Calculations on AlCl₃ on Si-CH₃-terminated α-cristobalite SiO₂(101) (4.9 Si-CH₃ per nm²) (coverage 0.61 × 10¹⁴ cm⁻², molecular state) with HSE06-D3//r2SCAN+rVV10 (remark: not checked against measurements; counts from the monomer, though the vapour can be largely dimers) yield an adsorption energy (negative if bound) of -0.90 eV. Calculations on gaseous Pt(CO)3(NH3) (name: amminetricarbonylplatinum) with ωB97M-V//ωB97X-D3(BJ) yield a C 2p share of the extra electron's orbital in the fragmented anion of 62 %, a O 2p share of the extra electron's orbital in the fragmented anion of 23 %, a share of the extra electron's orbital in the fragmented anion that lies outside the free atoms' occupied shells of 13 % and a root-mean-square radius of the extra electron's orbital in the fragmented anion of 2.4 Å. Calculations on gaseous Zn(SH) (name: (sulfanyl)zinc) with B2GP-PLYP-D3(BJ)//ωB97X-D3(BJ) (remark: not checked against measurements) yield a vertical ionization energy of 8.18 eV, an adiabatic ionization energy of 8.13 eV, a vertical electron affinity of 1.51 eV, an adiabatic electron affinity of 1.71 eV and an anion vertical detachment energy of 1.94 eV. Calculations on the fragmentation of surface-bound Rh(acac)(CO)₂ into Rh(CO)₂ and acac adsorbates on rhodium (211) (acac: acetylacetonate) with harmonic transition-state theory on RPBE//rev-vdW-DF2 yield a log10 of the forward rate constant in s⁻¹ (200 °C) of 8.5, a log10 of the forward rate constant in s⁻¹ (300 °C) of 9.2, a log10 of the forward rate constant in s⁻¹ (400 °C) of 9.7, a log10 of the backward rate constant in s⁻¹ (300 °C, per site at unit coverages) of 6.1 and a log10 of the reaction probability per collision from the gas (300 °C) of 0.0. Calculations on the reaction SiHCH3* → SiCH3* + H* on Co/Si-terminated CoSi2(110) with r2SCAN+rVV10//rev-vdW-DF2 (remark: the same calculation in rev-vdW-DF2 missed its lab check) yield an activation barrier from the adsorbed reactant of 0.08 eV. With ωB97X-D3(BJ), we obtain for the gas-phase abstraction reaction of MoCl₅ with CH₃ to give MoCl₄ and CH₃Cl a reaction entropy at 298 K and 1 bar of 2.7 J/(mol K) and a zero-point contribution to the reaction enthalpy of 17.0 kJ/mol. With PBEsol, we obtain for epsilon-Au₃In (a < b setting) (remark: not checked against measurements) a ballistic conductance per area (across the (001) plane) of 0.717 ×10¹⁵ S/m², a ballistic conductance per area (across the (100) plane) of 0.846 ×10¹⁵ S/m², a ballistic conductance per area (across the (010) plane) of 0.811 ×10¹⁵ S/m², a ballistic conductance per area (across the (110) plane) of 0.850 ×10¹⁵ S/m², a ballistic conductance per area (across the (101) plane) of 0.809 ×10¹⁵ S/m² and a ballistic conductance per area (across the (011) plane) of 0.774 ×10¹⁵ S/m². Calculations on CF2 adsorbed on bare Cu2O(111) (coverage 0.81 per nm², intact) with RPBE-D3//r2SCAN+rVV10 (remark: not checked against measurements; at best metastable, as a reacted form is lower in r2SCAN+rVV10) yield an adsorption energy (negative if bound) of -1.63 eV. Calculations on vacancy-assisted Ti migration in WSi₂ in I4/mmm, #139 (substituting for W, as a complex with a vacant W site) with r²SCAN (remark: not checked against measurements; may not be converged with the cell's size) yield a solute-vacancy binding energy (positive if they attract) of 0.05 eV. Calculations on the Rhᵢ defect in α-GaN (spin state with total moment 0 μB for defect charge +3 and 1 μB for defect charge +2) with r²SCAN (remark: such values missed their lab check) yield a relaxation energy (charge +3, from the geometry of charge +2) of 0.73 eV, a Huang Rhys factor (charge +3, from the geometry of charge +2) of 19, an effective phonon energy (charge +3, along the +3/+2 configuration coordinate) of 34 meV, a relaxation energy (charge +2, from the geometry of charge +3) of 0.73 eV, a Huang Rhys factor (charge +2, from the geometry of charge +3) of 20 and an effective phonon energy (charge +2, along the +3/+2 configuration coordinate) of 33 meV. Calculations on a Ga atom (in C2H6GaO; bonded to C and O, and to 2 O of the surface) of the adsorbed product of the step O-GaEt2* + H2O → O-GaEt(OH)* + C2H6 (earlier: GaEt3 binds at O-H and loses Et as C2H6) on amorphous InGaZnO4 with 6.9 OH per nm² (coverage 0.86 per nm²) with HSE06 ΔSCF on r2SCAN+rVV10 geometries (remark: not checked against measurements; one small patch, and a learned potential made the glass; the surface is metastable, as it has a lower form; the product may have lower forms) yield a core-level Ga 2p3/2 binding-energy shift (relative to Ga bonded to 3 C in gaseous GaEt3) of -0.34 eV. With r2SCAN+rVV10, we obtain for the band of the antisymmetric deformation of GeH3 bonded to Ge (2 modes per cell) at the reacting site after the step GeH4(g) → GeH3* + H* (at neighbouring atoms of two dimers in one row (bare Si and bare Ge)) on clean Si(001)-2×1 (2.4 nm² cell) (remark: the product may have lower forms) a harmonic wavenumber (intensity-weighted mean) of 873 cm-1 and a harmonic wavenumber with D in place of H of 621 cm-1. Calculations on wurtzite AlN with 8.33% Mg on the cation sublattice and 8.33% O on the anion sublattice (zero stress, single Al₄₄Mg₄N₄₄O₄ SQS, homogeneous polarization switching via the nonpolar h-BN-like phase) with HSE06 on r2SCAN+rVV10 geometries yield a theoretical band gap (at the transition state) of 4.44 eV. With r²SCAN, we obtain for Al on Si's site in ZrSi2 in Cmcm (the 4c Si site whose nearest neighbor is Si at 2.39 Å) a relaxation volume (216-site supercell) of 2.8 Å³, a distance from the defect atom to the nearest Si atom of 2.47 Å, a displacement of the Al defect atom from the center of its site of 0.20 Å and a Bader charge of the Al defect atom of 0.56 e. Calculations on a free-standing (110) film of 8 cation layers cut from zinc blende (F-43m) AlN (Miller indices referred to a 4.4 × 4.4 × 4.4 Å cell, clean surface) with PBEsol on r2SCAN+rVV10 geometries (remark: not checked against measurements) yield a surface energy (mean of both faces) of 2.46 J/m², an energy relative to the bulk wurtzite (P63mc) phase of 561.2 meV per cation, an energy of the crystal that it was cut from relative to the bulk wurtzite (P63mc) phase of 44.7 meV per cation and a magnitude of the difference between its faces' vacuum levels of 0.00 eV. With transition-state theory on rev-vdW-DF2//r2SCAN+rVV10, we obtain for the reaction [I]* + Hf(NMe2)4 → NMe2* + [I]Hf(NMe2)3 (Hf(NMe2)4 = tetrakis(dimethylamido)hafnium) at a full inhibitor layer of iodoethane (bound by EtI → C2H5* + I*; 1.7 per nm²) on amorphous HfO2 with 6.7 OH per nm² (1.19 nm² cell, gas at 10 Pa) (remark: not checked against measurements; crowded by its periodic images; from a constrained structure, not a true saddle; one patch of a glass that a learned potential made; the constraint may raise the top; with estimated vibrations) a log10 of the rate constant of the reaction from the adsorbed state in s⁻¹ (250 °C) of 8.7.